{"formula": "an O vacancy near the interface of amorphous ZrO2 on amorphous SiO2", "case": "4.0 Å into the amorphous ZrO2 from interface 2, at a site bonded to 3 Zr", "xc": "HSE", "remark": "one site in one model; this method missed its lab check", "Fermi contact coupling of 91Zr at the atom carrying the most spin, charge state -1 [MHz]": 48.8}